Calculated properties

[r2SCAN] Y3GaN (Cmcm): atomic volume = 21.5 Å³/atom
[r2SCAN] Ba2BiF8 (Imm2): atomic volume = 15.3 Å³/atom
[r2SCAN] Ce2H4Se (R-3m): atomic volume = 14.7 Å³/atom
[BEEF-vdW] alpha-Li2IrO3 (C2/m): atomic volume = 9.3 Å³/atom